DFT results

SiC (F-43m, cubic), silicon vacancy in the carbon core of the 90° Shockley partial, Burgers vector 1/6⟨112⟩, line along ⟨110⟩, glide plane (111), core structure: glide set, with the double-period reconstruction, one defect per 12.3 Å of line by r²SCAN (remark: not checked against measurements; a neighbour fills the vacancy at the core or in the bulk) → transition level above the bulk valence band (+2/+1, at the core) 0.58 eV, transition level above the bulk valence band (+1/0, at the core) 0.99 eV